DFT results

DFT-r2SCAN predicts that Pb₆Lu₂O₉ (space group Cccm, No. 66) has a computed energy gap of 2.3 eV. DFT-r2SCAN gives BaCuAg (space group P6̄m2, No. 187) a net magnetic moment μ of 0.0 μ_B/atom. DFT-r2SCAN predicts that Mn₂CoNi (space group Fm3̄m, No. 225) has a site magnetic moment (max.) of 3.42 μ_B, a saturation magnetic polarisation Js of 2.20 T, an absolute spin polarisation at the Fermi level of 74 % and an E(lowest non-FM order) − E(FM) of 165 meV per magnetic atom. DFT-r2SCAN gives a Sc₂SbBr₂(0001) slab (space group P3̄m1, No. 164) a work function Φ of 3.8 eV. r2SCAN+U predicts that CrThAsO6 (space group P-31c) has a shear elastic modulus of 76 GPa and a Young's modulus E of 203 GPa. DFT-r2SCAN predicts that Ba₂BiAlSe₅ (space group Pnma, No. 62) has a net magnetic moment μ of 0.0 μ_B/atom. strained cells' levels (r2SCAN, without spin-orbit coupling) gives Ru₂HfSi (space group Fm3̄m, No. 225) (temperature: 900, bands: hse06, carriers: electrons, doping: 19) a deformation potential Ξ of the conduction band of 3.1 eV. DFT-r2SCAN predicts that TiV₂C₃ (space group P3̄m1, No. 164) has a theoretical density of 5.54 g/cm^3, an E_coh of 6.83 eV per atom and a density of states at the Fermi level of 0.473 per eV per atom. DFT-r2SCAN gives Na3Fe2RhAs3 (space group Pmmn) a net magnetic moment μ of 0.0 μ_B/atom. r2SCAN with independent particles and HSE06's gap, where absorption reaches 1 per μm gives LaMgZnNbN₄ (space group P3₁, No. 144) (remark: by direct transitions alone, 0.51 eV above the indirect gap) an absorption onset (α = 1 μm⁻¹) of 3.61 eV. r2SCAN+rVV10 gives the (230) surface of Ti3Ru2OsP3 (space group Pnma) a work function Φ of 4.4 eV. DFT-PBEsol gives a Hf₂Ti₃RhSb₃(101̄0) slab (space group P6₃/mcm, No. 193) an E_surf of 1.2 J m⁻². Boltzmann equation in PET-MAD, on a structure that the potential relaxed and DFT didn't gives ZnAl₃As₃Se (space group R3m, No. 160) (temperature: 300) a direction-averaged lattice thermal conductivity at 300 K from the phonon BTE with a machine-learning interatomic potential of 19.32 W/mK, a largest principal value of the lattice thermal conductivity tensor at 300 K (machine learning interatomic potential, phonon BTE) of 20.12 W/mK, a lowest directional lattice thermal conductivity at 300 K from the Boltzmann transport equation with a machine-learning interatomic potential of 17.72 W/mK, a lattice thermal conductivity anisotropy ratio κ_max/κ_min at 300 K (BTE, machine-learned potential) of 1.14, an average isotopically pure lattice thermal conductivity at 300 K (BTE, machine-learning potential) of 19.77 W/mK and a mode-averaged relative phonon linewidth ⟨Γ/ω⟩ (MLFF + BTE, 300 K) of 0.66 %. strained cells' stresses (r2SCAN) predicts that Ag₂ZnIn₂S₅ (space group Cm, No. 8) has a longitudinal elastic constant supplied to AMSET of 86 GPa. r2SCAN with the gap of G0W0 from r2SCAN, with independent particles predicts that KTaN₂ (space group I4̄2d, No. 122) (gap: G0W0, wavelength: 248, period: 100, width: 30, height: 130) has a Re(ñ) of the film at 248 nm of 2.70 and an imaginary part of the film's refractive index at 248 nm of 1.62. DFT-HSE06 gives Gd2W2MoO12 (space group P212121) (remark: the magnetic order is undecided) a site magnetic moment (max.) of 6.87 μ_B, a saturation magnetic polarisation Js of 0.00 T and an E(lowest non-FM order) − E(FM) of 0.0 meV per magnetic atom.